Calculated properties

[r2SCAN-D4/SMD//B3LYP-D4] Ge–Ge bond scission in the Ge model cluster GeH(GeH3)F–GeH3 by F⁻(aq), microsolvated by 3 extra waters, 1 mol/L etchant, associative route (remark: this method missed its lab check; a structure keeps a stray imaginary mode): G_rel of intermediate 2 after bond scission and attachment of a new group to the center (25 °C, reference: separated reactants) = 115.8 kJ/mol